Calculated properties

HSE06-D3(BJ)//r2SCAN+rVV10 gives the etch step (*O)SiF3 + PF3(g) → *OPF2 + SiF4(g) (PF3 breaking the last Si-O back bond; once the site has reacted with 1 HF) on geminal-silanol-terminated α-quartz SiO₂(0001) (9.7 OH nm⁻²) (1.44 nm² supercell) (remark: r2SCAN+rVV10 missed its lab check on barriers) an activation barrier (from the adsorbed state) of 2.57 eV, a transition-state energy (relative to the separated reactants) of 2.38 eV, a reverse barrier (from the adsorbed products) of 2.28 eV and an overall barrier (largest rise from any state to a later one, desorption included) of 2.57 eV.

r2SCAN ΔSCF on HSE06 geometries gives a C atom (bonded to 4 Si at 1.94 to 1.96 Å; 1.2 Å from the defect's centre; 0.6 Å into the 4H-SiC from the interface at the C face (000-1) of 4H-SiC) at an O vacancy (charge 0; 0.6 Å into the amorphous SiO2 from the interface at the C face (000-1) of 4H-SiC) in a stack of nitrided SiO2 on the polar faces of 4H-SiC (remark: atoms' shifts narrowly missed their lab check; one small model of the interface; a lower structure may be missing) a core-level C 1s binding-energy shift (relative to the mean line inside the 4H-SiC without the defect) of 1.00 eV.

LAK on r2SCAN geometries predicts that an O atom (bonded to 1 Ga and 3 Zn; 3.02 Å from the defect) at an O vacancy (charge 0; the missing O was bonded to 1 Ga and 2 Zn; nearest metals Zn at 1.3 Å, Ga at 1.6 Å, Zn at 1.7 Å, Zn at 3.4 Å and Ga at 3.5 Å) in amorphous Ga-Zn oxide (Ga:Zn = 1:2) (remark: such values missed their lab check; a learned potential made the glass) has a quadrupole coupling C_Q of ¹⁷O of 2.77 MHz.

r2SCAN meta-GGA predicts that magnesium-doped Si₃Ge (P-4m2) containing 7.5×10²⁰ cm⁻³ of substitutional Mg_Si (2.08% of that sublattice) (ordered-alloy crystal, periodically repeated neutral dopant, C2v site next to 2 Si and 2 Ge, fixed undoped r2SCAN cell) (remark: not checked against measurements) has a mean nearest-neighbor distance of Mg of 2.550 Å, a shortest nearest-neighbor distance of Mg of 2.545 Å, a longest nearest-neighbor distance of Mg of 2.556 Å, a displacement of Mg from the lattice site of 0.04 Å, a mean nearest-neighbor distance of the replaced atom in the undoped host of 2.379 Å and a mean linear lattice strain if the cell were freed of 0.266 %.

DFT-LDA gives cerium-doped HfO₂, antipolar orthorhombic phase (Pbca), dopant concentration 12.5% of cation sites (epitaxial constraint: polar phase (111), biaxial strain -2%, orientation of lowest energy for this phase, 1 SQS, Hf₂₈Ce₄O₆₄) (remark: not checked against measurements) a shortest edge of the pseudocubic cell of 4.986 Å, a middle edge of the pseudocubic cell of 5.033 Å and a longest edge of the pseudocubic cell of 5.170 Å.

r2SCAN meta-GGA predicts that vacancy-mediated Sc diffusion in cubic iridium (Ir) (space group Fm-3m, no. 225) (occupying the Ir lattice site, associated with a missing Ir atom) has a Bader charge of Sc (at the transition state) of 1.63 e, a magnetic moment of Sc (at the transition state) of 0 μB, a relaxation volume (at the transition state) of 1.7 Å³ and a shortest Sc-Ir distance (at the transition state) of 2.66 Å.

PBE0-D3(BJ)//ωB97X-D3(BJ) predicts that the gas-phase reaction MoCp2 + cyclo[NHSiH2NHSiH2] → MoH(cyclo[NSiH2NHSiH2])Cp2 (second reactant: a molecular model of a silazane ring of two Si; surface modeled: silicon nitride) (remark: not checked against measurements; a structure keeps a stray imaginary mode) has an activation enthalpy at 298 K (from separated reactants, singlet path) of 27.6 kJ/mol.

binary-encounter-Bethe (BEB) theory on G0W0 levels//ωB97X-D3(BJ) gives gaseous Si(CF3)Cl2 (name: dichloro(trifluoromethyl)silicon) (remark: not checked against measurements) a total electron-impact ionization cross section at 70 eV of 13.7 Å², a total electron-impact ionization cross section at 100 eV of 13.8 Å², a total electron-impact ionization cross section at 200 eV of 11.5 Å², a total electron-impact ionization cross section at 500 eV of 7.04 Å² and a total electron-impact ionization cross section at 1000 eV of 4.35 Å².

ωB97M-V//r2SCAN+rVV10 predicts that the reaction Ca* + 2 F* + C2H6(g) → Ca vacancy + CaF(C2H5)(g) + HF(g) at a top Ca atom (originally bonded to 7 F) on (111) facet of CaF₂ (surface unit cell of 1.52 nm²) (remark: r2SCAN+rVV10 missed its lab check on which materials etch) has an overall reaction energy per atom removed of 9.52 eV.

HSE06 on r2SCAN geometries predicts that a Zn atom (bonded to 4 O; 2.96 Å from the defect) at an O vacancy (charge +2; the missing O was bonded to 4 Zn; nearest metals Zn at 2.4 Å, Zn at 2.8 Å, Zn at 3.0 Å, Zn at 3.1 Å and Ga at 3.6 Å) in non-crystalline In–Ga–Zn oxide with [In]:[Ga]:[Zn] = 1:3:6 (remark: such values missed their lab check; a learned potential made the glass; includes a lasting rearrangement of the glass) has a quadrupole coupling C_Q of ⁶⁷Zn of -23.8 MHz.

rev-vdW-DF2 gives an ordered monolayer of the thiol C6H6S (R-SH → RS* + ½ H2, R = phenyl) on bare WC(0001), ending in W (surface density 3.42 molecules per nm², 1 in each cell) (remark: not checked against measurements; a ring has leant over, and binds through its carbons) a reaction energy per molecule (from the uncoated surface and the gas, negative if favourable) of -2.98 eV and a reaction energy per area (from the uncoated surface and the gas, negative if favourable) of -10.2 eV/nm².

ωB97M-V/SMD//B3LYP-D4 predicts that the second intermediate in the aqueous cleavage of the Si-N bond of Si(NH2)(OH)2-N(SiH3)2 (a cluster model of silicon nitride) by HF with H3PO4 (3 further explicit waters, etchant at 1 mol/L, its parts already together, associative path; at this point: adduct) has a Si-N Wiberg bond order (bond to the leaving group) of 0.45, an intrinsic atomic orbital charge on the central Si of 1.89 e, an intrinsic atomic orbital charge on the leaving N of -1.10 e and a Si-F Wiberg bond order (new bond) of 0.59.

r2SCAN meta-GGA predicts that the vacancy–H complex (V_{As}–Hᵢ) in cubic boron arsenide (charge +1, C3v symmetry, local vibrational mode: the 2nd highest of 3 found about its light atoms, a bend or wag of H across its bond to B, 2-fold degenerate) has a harmonic wavenumber of 867 cm-1 and a harmonic wavenumber (64-site cell, one k-point) of 857 cm-1.

RPBE//rev-vdW-DF2 predicts that I* adlayer on Al/Cu-terminated θ-CuAl₂(101) (1.41 nm² surface supercell) (remark: not checked against measurements; the surface itself rearranges) has a mean formation energy per adsorbate (5.7 per nm², against I2(g)) of -1.17 eV and a mean formation energy per adsorbate (7.1 per nm², against I2(g)) of -0.93 eV.

r2SCAN+rVV10 gives a loss peak (mostly the bend of NH bonded to two Si) in the infrared difference spectrum (after less before, reacting groups only, field normal to the surface, 20 cm-1 line width) of the step N-H* + HfCl4 → N-HfCl3* + HCl on β-Si₃N₄(0001) with 6.0 NH₂/nm² and 6.0 NH/nm² (1.5 nm² supercell) (remark: not checked against measurements; the product may have lower forms) an infrared intensity lost (per cell, as that of one line of the same height) of 31 km/mol.

r2SCAN meta-GGA gives Ti on Hf's site next to interstitial H in monoclinic HfO2 (space group P21/c) (charge 0, C1 symmetry, local vibrational mode: the highest of 3, mainly a stretch of O-H) a share of the mode's kinetic energy (on the defect's H) of 0.94 and a share of the mode's kinetic energy (on an O 0.98 Å from the defect's H) of 0.06.

HSE06 ΔSCF on r2SCAN geometries predicts that the Ge–Y complex (Ge_{Zr}–Y_{Zr}) in monoclinic zirconium dioxide (space group P2₁/c, no. 14) (charge -1, atom: Ge with 6 O at 1.85 to 2.11 Å, part of the defect) (remark: such values missed their lab check) has a core-level Ge 2p binding-energy shift (relative to Ge on Zr's site at charge 0) of -0.24 eV.

r2SCAN meta-GGA gives cleavage through a sheet of interstitial Fe in the (111) plane of Si (space group Fd-3m) (1.95 Fe per nm² or 1 per 4 primitive cells of the plane, neutral cell, cut between atomic planes 2.36 Å apart) a rigid separation energy (at a rigid opening of 2.2 Å) of 2.706 J/m² and a rigid separation energy (rigidly separated, far apart) of 2.896 J/m².

DD-PBE0 on HSE06 geometries predicts that Sr incorporated on the Al sublattice in wurtzite aluminum nitride (charge +1, spin 1, about Cs symmetry, nucleus: Al with 4 N at 1.87 to 1.90 Å, 4.5 Å from the atom with the most spin, mean of 2 alike) has a quadrupole coupling eQVzz/h of ²⁷Al of -2.19 MHz and a net spin on the atom (in its Voronoi cell) of 0.005 electrons.

r2SCAN+rVV10 gives the reaction SbH* → Sb* + H* (decomposition of an adsorbed fragment; the group's H moves to a surface Ge atom that is two bonds from its site) bridging the two atoms of one dimer (Ge and Ge) on otherwise bare Ge(001)-(2×1) (surface cell area 2.56 nm²) a zero-point correction to the activation barrier of -0.04 eV and a zero-point correction to the reaction energy of 0.03 eV.

r2SCAN meta-GGA gives vacancy-mediated Sn diffusion in cubic trinickel silicide (Ni₃Si) (space group Pm-3m, no. 221) (starting from Sn_Ni + V_Ni, lowest-energy pair with Sn moved to the Si site) (remark: this method missed its lab check; an upper bound) an activation energy of diffusion at a fixed vacancy concentration of 0.72 eV.

PBE0-D3(BJ) on r2SCAN+rVV10 geometries predicts that the reaction S-S + CH3OH → S-OCH3 + H-S of one molecule with one S-S bond in amorphous GeS2 (at one 2.06 Å bond picked as typical, with the attacked S bonded to 1 S and 1 Ge, and the leaving S to 2 S at an angle of 107° to the bond) (remark: barely checked against measurements; a learned potential made the glass; probably about 0.2 eV too low, to judge by coupled cluster on molecules) has a transition-state energy (relative to the free gas and the empty glass) of 3.19 eV and an activation barrier (from the molecule's lowest state beside the bond) of 3.69 eV.

r2SCAN+rVV10 gives the reaction O-H* + In(NMe2)3 → O-In(NMe2)2* + HNMe2 (first ligand exchange) on a-InGaZnO₄ slab with a surface OH concentration of 6.9 per nm² (1.16 nm² surface cell) (remark: one patch of a glass that a learned potential made) a H-N distance at the transition state (a bond that the reaction forms) of 1.39 Å, a In-O distance at the transition state (a bond that the reaction forms) of 3.59 Å, a O-H distance at the transition state (a bond that the reaction breaks) of 1.13 Å and a In-N distance at the transition state (a bond that the reaction breaks) of 2.12 Å.

LAK on r2SCAN geometries gives a Zn atom (bonded to 5 O; 3.58 Å from the defect) at an O vacancy holding one H (charge -1; as H on metal; the missing O was bonded to 1 In, 1 Ga and 1 Zn; nearest metals Ga at 1.8 Å, Zn at 2.5 Å, In at 2.6 Å, Zn at 3.0 Å and In at 3.5 Å) in non-crystalline In–Ga–Zn oxide with [In]:[Ga]:[Zn] = 4:2:3 (remark: such values missed their lab check; a learned potential made the glass; it may ionize in a larger cell; metals trap two of the electrons, and in HSE06 such forms are almost never as stable as charge +1; the sign means little, as η is near 1) a quadrupole coupling C_Q of ⁶⁷Zn of -12.9 MHz.